Computed values

Calculations on the breaking of the In-Sb bond in a cluster model of InSb, In(OH)₂(H₂O)-SbH₂, on reaction with HCl in the aqueous phase (1 M pre-complexed etchant, +3 explicit H2O, new metal-ligand bond forms first) with ωB97M-V/C-PCM//B3LYP-D4 (remark: this method missed its lab check; the metal has fewer neighbors than in many solids, so may react far more easily than its film; the metal may hold too few waters; ωB97M-V's barriers on metals are below measured ones) yield a Gibbs energy barrier at 25 °C (largest rise from the reactants or any minimum reached first) of 152.8 kJ/mol and a log10 of the Eyring rate per bond in s⁻¹ (25 °C, 1 mol/L of preassociated etchant) of -14.0.

With LC-ωPBE-D3(BJ)/SMD//B3LYP-D4, we obtain for the aqueous OH⁻ etch step that breaks the Al-N bond of [Al(OH)₃-NH₂]⁻ (model cluster for AlN in caustic solution) (hydrolytic pathway, 1 M etchant, 3 added explicit waters) (remark: this method missed its lab check; continuum solvation is poor at so high a charge; the metal has fewer neighbors than in many solids, so may react far more easily than its film; the metal may hold too few waters; ωB97M-V's barriers on metals are below measured ones) a Gibbs energy barrier at 25 °C (largest rise from the reactants or any minimum reached first) of 9.0 kJ/mol and a log10 of the Eyring rate per bond in s⁻¹ (25 °C, 1 mol/L of etchant) of 11.2.